Simulation summary

We ran r²SCAN on V$_{Ni}$-mediated Ru$_{Ni}$ diffusion in MnP-type nickel monosilicide (path: the lowest for long-range travel along one line) (remark: a rival form or path lies close; not checked against measurements) and found that its migration volume (positive if pressure raises the barrier) is 2.3 Å³, its slope of the migration barrier with tensile biaxial strain in the (001) plane is -12 meV/% and its slope of the migration barrier with tensile strain under uniaxial stress along [100] is 21 meV/%.

We ran r2SCAN-D4//ωB97X-D3(BJ) on the gas-phase ion-pair formation e⁻ + InMe2(AsH3) → InMe(AsH3)⁺ + CH3⁻ + e⁻ (remark: not checked against measurements) and found that its thermochemical threshold energy at 0 K is 8.01 eV.

We ran LDA on wurtzite Al$_{0.75}$Sc$_{0.25}$N carrying Hf on the cation sublattice at 4.17% site occupancy and C on the anion sublattice at 4.17% site occupancy (cell and ions relaxed to zero stress, single Al$_{34}$Sc$_{12}$Hf$_2$C$_2$N$_{46}$ SQS cell) and found that its static permittivity perpendicular to c (at fixed strain) is 9.73 and its static permittivity along c (at fixed strain) is 14.45.

We ran r2SCAN+rVV10 on initially clean m-HfO$_2$(001) with 0.9 HCl/nm² adsorbed (rearranged structure) (simulation cell with a 1.05 nm² cross-section parallel to the surface) (remark: from a provisional projection) and found that its mean ICOHP of the intact back bonds to O before the modification (surface Hf bonded to 1 Cl of the added atoms) is -5.24 eV and its mean ICOHP of the intact back bonds to O after the modification (surface Hf bonded to 1 Cl of the added atoms) is -4.76 eV.

We ran RPBE ΔSCF on r2SCAN+rVV10 geometries on a surface Ni atom (bonded to H, 6 Al and 4 Ni, and to B of the adsorbate; 0.1 Å below the adsorbate-free surface's top heavy atom) beside intact adsorbed BH3 on bare NiAl(110) (coverage 1.08 per nm²) (remark: its lab check passed, but had no case like this) and found that its core-level Ni 2p3/2 binding energy (from the Fermi level, calibrated to one measured line) is 852.89 eV and its core-level Ni 2p3/2 binding-energy shift (relative to the substrate's own line) is 0.02 eV.

When a freestanding 1.48 nm thick membrane with (110) surface orientation, made of ruthenium aluminide in Pm-3m (7-atomic-layer-thick film) is calculated with r²SCAN (remark: this method missed its lab check on elements' work functions; magnetic here, unlike the bulk, perhaps spuriously), the work function is 4.78 eV.

We ran HSE06 on the N_O defect in a-In-Ga-Zn-O with a cation ratio of In:Ga:Zn = 5:1:3 (original O coordination: 1 Ga at 1.92 Å, 1 Zn at 2.14 Å, 2 In at 2.26 and 2.28 Å, electron chemical potential at the CBM, referred to half a molecule each of N$_2$ and O$_2$) (remark: a learned potential made the glass; not checked against measurements, and a related check on crystals missed; a single hole may be bound too weakly; one site in one model) and found that its formation energy (charge 0) is 4.86 eV.

We ran LC-ωPBE-D3(BJ)/SMD//B3LYP-D4 with no outer waters on the aqueous conversion of [Co(C5H10NO2S)(H2O)3]⁺ (octahedral, quartet, ligand bound by 1 amine N, 1 carboxyl O and 1 thioether S) to [Co(C5H10NO2S)(H2O)2]⁺ (square pyramidal, quartet, ligand bound by 1 amine N, 1 carboxyl O and 1 thioether S) (balanced by liquid water; ligand, in any protonation state: L-methioninate) (remark: not checked against measurements) and found that its standard Gibbs energy change at 25 °C is 12.1 kJ/mol.

We ran PBEsol on r2SCAN+rVV10 geometries on tetragonal-phase (P4mm) PbTiO$_3$(001) with IrO$_2$-terminated SrIrO$_3$(001) top and bottom contacts shorted together (17 cation layers, PbO-terminated, cubic perovskite SrIrO$_3$ strained to match the film, abrupt interfaces, single domain) (remark: the same calculation in HSE06 missed its lab check; a band edge is near the Fermi level in r2SCAN+rVV10, so carriers may spill into the film) and found that its electron barrier (interface that the polarization points away from) is 0.90 eV, its electron barrier (interface that the polarization points toward) is -0.07 eV, its hole barrier (interface that the polarization points away from) is 0.75 eV and its hole barrier (interface that the polarization points toward) is 1.73 eV.

When Al(CH$_3$)Cl(a) → AlCl(a) + CH$_3$(a), Al$_3$Sc(111), Al/Sc termination is calculated with RPBE//rev-vdW-DF2, the activation barrier from the adsorbed reactant is 1.19 eV.

When the gas-phase reaction Y(dmae)3 → Y(dmae)2 + dmae (dmae: 2-dimethylaminoethoxo) is calculated with a collision-limit estimate on PBE0-D3(BJ) (remark: not checked against measurements; the functionals disagree widely), the log10 of an upper bound on the high-pressure rate constant in s⁻¹ (200 °C) is -34.0, the log10 of an upper bound on the high-pressure rate constant in s⁻¹ (300 °C) is -24.3 and the log10 of an upper bound on the high-pressure rate constant in s⁻¹ (400 °C) is -17.5.

We ran PBEsol ΔSCF on r2SCAN geometries on the complex formed by a hydrogen interstitial and a titanium vacancy (H$_{i}$–V$_{Ti}$) in anatase titanium dioxide in I4$_1$/amd (charge -3, atom: O with 1 H at 0.99 Å and 2 Ti at 1.97 Å, 1.0 Å from the defect) (remark: such values missed their lab check) and found that its core-level O 1s binding-energy shift (relative to the perfect crystal) is 0.64 eV.

When O vacancy in amorphous In–Ga–O with a cation ratio In:Ga of 1:1 (model 8 (180 atoms/cell)) is calculated with r²SCAN (remark: a learned potential made the glass; not checked against measurements; the RPA puts such levels lower in energy; corrected for the glass's own relaxation), the transition level below conduction band (+2/0, between each charge's most stable site) is -0.54 eV.

When the reaction [C5HF6O2]* + Ru(tmm)(CO)3 → [C5HF6O2]Ru(tmm)(CO)2* + CO (Ru(tmm)(CO)3 = tricarbonyl(trimethylenemethane)ruthenium) at a full inhibitor layer of hexafluoroacetylacetone (enol) (bound by Hhfac + NH2* → C5HO2F6* + NH3; 1.7 per nm²), less one molecule per cell, on amorphous Si$_3$N$_4$ surface with 4.3 NH$_2$ nm⁻² and 4.3 NH nm⁻² (10 Pa gas pressure, 1.16 nm² cell) is calculated with transition-state theory on rev-vdW-DF2//r2SCAN+rVV10 (remark: not checked against measurements; its edge-sharing tetrahedra may be unusually reactive; one patch of a glass that a learned potential made; the slab has a lower form; with estimated vibrations), the log10 of the rate constant of the reaction from the adsorbed state in s⁻¹ (250 °C) is -5.6.

We ran r2SCAN+rVV10 on charge-compensated Ba-doped tetragonal ZrO$_2$ (P42/nmc) with Ba on 6.25% of cation sites and vacancies on 3.12% of O sites (coherent with the (111) plane of the polar phase at 0% biaxial strain, in its own most stable orientation, one SQS supercell (Zr$_{30}$Ba$_2$O$_{62}$)) (remark: not checked against measurements; the tetragonal cell is distorted, and is tetragonal only on average) and found that its shortest edge of the pseudocubic cell is 5.122 Å, its middle edge of the pseudocubic cell is 5.149 Å and its longest edge of the pseudocubic cell is 5.200 Å.

When the gas-phase reaction TaEt5 + H2S → TaEt4(SH) + C2H6 is calculated with ωB97M(2)//PBE0-D3(BJ) (remark: not checked against measurements), the reaction enthalpy at 298 K is -136.0 kJ/mol.